Calculations on Sn3Zn3Se5Te (P3m1) with r2SCAN yield a crystallographic density Dx of 4.837 g/cc, a mean nearest-neighbour (NN) spacing of 2.597 Å, a lattice constant a of 4.058 Å, a c of 25.86 Å and an average of the 4 shortest interatomic distances from the Sn site of 3.024 Å.